Simulation summary

Calculations on FeLi2MnO4 [I-4m2] (+1% uniaxial strain along [110]) with GGA-PBE yield a magnetic moment per atom of 1.01 μB/atom.
Calculations on N3Nb2V [Immm] (at 3 GPa) with WC yield a magnetic moment per atom of 0.14 μB/atom.
With vdW-DF-C09, we obtain for CoI4Ni [C2/m] a magnetic moment per atom of 0.48 μB/atom.
With LDA, we obtain for MgMnO2 [P4/mmm] (remark: not the ground state) a magnetic moment per atom of 0.77 μB/atom.
Calculations on O4TiV [I-4m2] with LDA yield a magnetic moment per atom of 0.15 μB/atom.
Calculations on Co5Fe6Ni [Cmmm] (-0.5% biaxial strain in the (001) plane) with r²SCAN yield a magnetic moment per atom of 2.33 μB/atom.
Calculations on Mn2O6TiZr [R3] (-0.75% biaxial strain in the (0001) plane) with LAK yield a magnetic moment per atom of 0.00 μB/atom.
With r²SCAN, we obtain for Al7Bi4FeO18 [P2] a magnetic moment per atom of 0.17 μB/atom.
Calculations on Sr2CuB2O6 [R-3m] (at 12 GPa) with GGA-PBE yield a magnetic moment per atom of 0.09 μB/atom.
With GGA-PBEsol, we obtain for FeNbS2Se2 [P-6m2] a magnetic moment per atom of 0.27 μB/atom.
With GGA-PBE, we obtain for Ba2VNbO6 [P4/mmm] (+1.5% uniaxial strain along [001]) a magnetic moment per atom of 0.17 μB/atom.
With GGA-PBE, we obtain for AgCo2Ru [P3m1] a magnetic moment per atom of 0.77 μB/atom.
Calculations on FeLaO3 [Pm-3m] (at 1.5 GPa) with GGA-PBEsol yield a magnetic moment per atom of 0.53 μB/atom. In the lab, FeLaO3 (orthorhombic perovskite, Pnma) at ambient pressure shows a saturation moment per atom of 0.0088 μB (single crystal, in a saturating field, weak ferromagnetic moment of canted antiferromagnet, bulk).
Calculations on Fe3Ga2Mn3 [C2/m] (+0.8% biaxial strain in the (010) plane) with optB86b-vdW yield a magnetic moment per atom of 1.24 μB/atom.
Calculations on B2 HfCo [Pm-3m] with PW91 yield a magnetic moment per atom of 0.39 μB/atom.
Calculations on Co3Pt2 [C2/m] with GGA-PBEsol yield a magnetic moment per atom of 1.19 μB/atom.
With GGA-PBEsol, we obtain for Li7Mn4RhO12 [C2] a magnetic moment per atom of 0.58 μB/atom.
With r²SCAN, we obtain for TiPtAl2 [Fm-3m] (at 4.5 GPa) a magnetic moment per atom of 0.55 μB/atom.
Calculations on FeGeSi [Cmmm] (-1% biaxial strain in the (001) plane) with GGA-PBEsol yield a magnetic moment per atom of 0.33 μB/atom.
Calculations on NiO6Sr2W [Fm-3m] (on the lattice of Ba2NiWO6) with PBE0 yield a magnetic moment per atom of 0.20 μB/atom.
Calculations on AgCoCu3 [Imm2] (-1.5% uniaxial strain along [010], other dimensions held) with GGA-PBE yield a magnetic moment per atom of 0.32 μB/atom.
Calculations on B2FeNi [I-4m2] (-4.5% biaxial strain in the (110) plane) with GGA-PBEsol yield a magnetic moment per atom of 0.18 μB/atom.
With r²SCAN, we obtain for AgGaO4V [Imma] a magnetic moment per atom of 0.00 μB/atom.
Calculations on a sheet of Cr3Se4 (-1% uniaxial strain along a shortest lattice vector) with GGA-PBEsol yield a magnetic moment per atom of 1.43 μB/atom.